MVS predicts that Ga2NiCo (#99) has a DOS near EF (about ±0.4 eV) of 0.503 states/eV per atom. PBEsol predicts that RuTiBa2O6 (#123) (P4/mmm ordering, 67% unlike pairs) has a DOS near EF (about ±0.4 eV) of 0.387 states/eV per atom. r2SCAN+rVV10 predicts that Ag2Sb2MnS6 (#12) has a DOS near EF (about ±0.4 eV) of 0.352 states/eV per atom, a near-EF spin polarization of 30.17 % and a maximum site-projected spin moment of 4.327 μ_B. OFR2 gives MoTiGe (#62) (at 5 GPa) a DOS near EF (about ±0.4 eV) of 0.515 states/eV per atom. HSE06 gives Al3Ni2Mn (#123) (remark: doubtful: the cell isn't fully relaxed) a DOS near EF (about ±0.4 eV) of 0.315 states/eV per atom, a near-EF spin polarization of 0.90 % and a maximum site-projected spin moment of 3.989 μ_B. r2SCAN gives Hf3Ta2WN6 (P3m1) (-3% uniaxial strain along [11-20]) a DOS near EF (about ±0.4 eV) of 0.280 states/eV per atom, a strain energy per atom of 15.24 meV/atom and a uniaxial stress (+ tensile, − compressive) of -15.52 GPa. PBEsol predicts that Ti6ZrHfN8 (#69) (sheared by +3% between the [100] and [010] axes) has a DOS near EF (about ±0.4 eV) of 0.394 states/eV per atom, a strain energy per atom of 4.426 meV/atom and a stress in shear of 4.764 GPa. PBEsol gives WNiSe4 (#13) ([100] axis strained uniaxially by +0.75%) a DOS near EF (about ±0.4 eV) of 0.625 states/eV per atom, a strain energy per atom of 0.298 meV/atom and a uniaxial stress (+ tensile, − compressive) of 0.689 GPa. r2SCAN+rVV10 predicts that ordered NbTe1.25S0.75 (#8) has a DOS near EF (about ±0.4 eV) of 0.653 states/eV per atom. HSE06 predicts that InAg6Ni3Sb (#8) ([010] axis strained uniaxially by -1%) has a DOS near EF (about ±0.4 eV) of 0.310 states/eV per atom. PBEsol predicts that Al3Sb2As (#63) ([001] axis strained uniaxially by -2.4%) has a DOS near EF (about ±0.4 eV) of 0.325 states/eV per atom, a strain energy per atom of 2.953 meV/atom and a uniaxial stress (+ tensile, − compressive) of -2.001 GPa. PBEsol predicts that AuLiNaF6 (#163) (remark: doubtful: the average over energy may be far from the value at the Fermi level itself, and can even change the other way) has a DOS near EF (about ±0.4 eV) of 0.611 states/eV per atom. HLE17 predicts that VZr2Hf3N6 (#156) ((0001) in-plane biaxial strain of +1%) has a DOS near EF (about ±0.4 eV) of 0.489 states/eV per atom. r2SCAN predicts that Zn10NiMg (#44) (at the lattice parameters of NiPdZn10) has a DOS near EF (about ±0.4 eV) of 0.198 states/eV per atom. PBEsol gives BeAu2GeSe4 (Ama2) a DOS near EF (about ±0.4 eV) of 0.395 states/eV per atom. TM gives ordered Mo0.5W0.5Si2 (#129) (biaxially strained by +2% in the (001) plane, cell otherwise fixed) a DOS near EF (about ±0.4 eV) of 0.113 states/eV per atom, a strain energy per atom of 17.80 meV/atom and a ⟨σ∥⟩ (tension positive) of 10.41 GPa. v2-sregTM predicts that Mn5Ba5O13 (#83) has a DOS near EF (about ±0.4 eV) of 0.108 states/eV per atom, a near-EF spin polarization of 99.55 % and a maximum site-projected spin moment of 3.500 μ_B. r2SCAN predicts that Pd2ZrMg (#119) has a DOS near EF (about ±0.4 eV) of 0.662 states/eV per atom and a total energy with respect to the P4/mmm-ordered phase of 22.09 meV/atom. PBEsol gives hexagonal NiMg2 (#180) (sheared by +1.5% between the [11-20] and [1-100] axes) a DOS near EF (about ±0.4 eV) of 0.499 states/eV per atom, a strain energy per atom of 0.474 meV/atom and a stress in shear of 0.612 GPa. HSE06 gives Cu3Fe7Ni2Pd2 (P4mm) a DOS near EF (about ±0.4 eV) of 0.411 states/eV per atom, a near-EF spin polarization of -48.68 % and a maximum site-projected spin moment of 3.278 μ_B. HSE06 gives Nb5Ba2O9 (#123) ((100) in-plane biaxial strain of +0.75%) a DOS near EF (about ±0.4 eV) of 0.113 states/eV per atom, a strain energy per atom of 1.982 meV/atom and a ⟨σ∥⟩ (tension positive) of 3.103 GPa. rev-vdW-DF2 gives ScICl (C2/m) a DOS near EF (about ±0.4 eV) of 0.764 states/eV per atom. r2SCAN gives In2Cu2Au7 (#71) (biaxially strained by +3% in the (001) plane, cell otherwise fixed) a DOS near EF (about ±0.4 eV) of 0.312 states/eV per atom and a ⟨σ∥⟩ (tension positive) of 6.409 GPa. PBEsol predicts that Si6CSn4Ge (P1) (at 6 GPa) has a DOS near EF (about ±0.4 eV) of 0.109 states/eV per atom. PBEsol predicts that ordered InSb0.5As0.5 (#187) (at 3 GPa) has a DOS near EF (about ±0.4 eV) of 0.428 states/eV per atom. AM05 gives MnTi7Ta4Hf4 (#215) (at the lattice parameters of Hf4Ta4MnRu7) a DOS near EF (about ±0.4 eV) of 1.500 states/eV per atom. PBEsol predicts that VMn3Ag3S8 (#166) has a DOS near EF (about ±0.4 eV) of 0.567 states/eV per atom, a near-EF spin polarization of 16.02 % and a maximum site-projected spin moment of 3.131 μ_B. PBEsol predicts that Re3Pt12Cu (P4/mmm) has a DOS near EF (about ±0.4 eV) of 1.139 states/eV per atom, a modulus of rigidity (Hill average) of 110.7 GPa, a Young's modulus (Voigt–Reuss–Hill average) of 295.6 GPa, an elastic modulus C11 of 409.9 GPa, an elastic modulus C12 of 246.4 GPa and an elastic modulus C13 of 244.7 GPa. HSEsol gives FePd5Sb (P4/mmm) (-1.5% uniaxial strain along [110]) a DOS near EF (about ±0.4 eV) of 0.202 states/eV per atom and a maximum site-projected spin moment of 3.927 μ_B. HSE06 gives Ga2Sr3Se6 (#139) a DOS near EF (about ±0.4 eV) of 0.144 states/eV per atom. PBEsol gives Al8RhTa2Ti (#25) a DOS near EF (about ±0.4 eV) of 0.478 states/eV per atom. r2SCAN gives Zr5HfC6 (#12) (biaxially strained by +2.25% in the (100) plane, cell otherwise fixed) a DOS near EF (about ±0.4 eV) of 0.142 states/eV per atom, a strain energy per atom of 22.54 meV/atom and a ⟨σ∥⟩ (tension positive) of 11.88 GPa.